HSE06 run on Li2ZnGeTe4 [I-4] finished: formation enthalpy = -0.63 eV atom⁻¹
r²SCAN run on SrAs2 [P21/m] finished: formation enthalpy = -0.91 eV atom⁻¹
r²SCAN run on NiCu2Pt [P4/mmm] finished: formation enthalpy = -0.07 eV atom⁻¹
r²SCAN run on Ga3Al3P2Sb4 [P3m1] finished: formation enthalpy = -0.26 eV atom⁻¹